Calculated properties

| Crystal | Symmetry | Case | Method | Remark | Result | observed |
|---|---|---|---|---|---|---|
| InGa4Al3As8 | Pm | - | PET-OMat-S (machine-learned potential) | - | bulk modulus 61 GPa | - |
| Be8Cu2MgCd | P-4m2 | Pd(Cu), site fraction 1/8 | DFT-r2SCAN | doubtful: it includes the strain energy of another functional's geometry | substitution energy -1.76 eV | - |
| CdZn3O4 | P3m1 | N(O) (site 1 of 4), doped with 25% nitrogen | PBE+U | doubtful | total magnetization of the cell 0.323 Bohr magnetons; highest spin magnetic moment among all atomic sites 0.174 Bohr magnetons | - |
| Sb2SeTe2 | R3m | two-dimensional (2D) nanosheet, 2L | PBE+D3(BJ) | - | average nearest-neighbor distance 2.946 Å; vertical height h between the lowest and highest atoms 17.02 Å; average spacing between adjacent layers 9.776 Å | - |
| HfTa4C5 | C2/m | neutral C vacancy (next to 6 Ta), 30-atom cell, from the pure elements | MACE-MPA-0 (machine-learned potential) | - | E_form 0.66 eV | - |
| (110) ScAlN2 surface | P4/mmm | film 10.7 angstroms in thickness | DFT-HSE06 | - | theoretical Eg (direct) 2.490 eV | - |
| PtNi3Si4 | R3 | neutral Si-on-Pt antisite, 32-atom cell | DFT-PBEsol | - | DOS within ~0.4 eV of EF 0.367 states/eV per atom | - |
| Ga2Al2NAsP2 | Pm | - | GFN1-xTB (tight binding) | - | volume 19.8 Å^3/atom | - |
| HfTi3O8 | P2/m | - | DFT-HSE06 | - | theoretical largest eigenvalue gap in the neighborhood of the Fermi level 3.489 eV; theoretical E_LUMO − E_HOMO 3.489 eV | - |
| SnGeTe2 | Cm | - | HSE03 | - | theoretical Eg (direct) 0.394 eV | - |
| wurtzite CdTe | P63mc | (11-20) surface, 11.5 Å film | DFT-PBEsol | - | average nearest-neighbor distance 2.777 Å; vertical distance between the film's topmost and bottommost nuclei 9.560 Å; minimum nearest-neighbour distance 2.743 Å | - |
| Pu2C3-type La2C3 | - | - | DFT-PBE | - | lattice constant a 8.822 Å | a = 8.819 Å (Pu2C3 type) |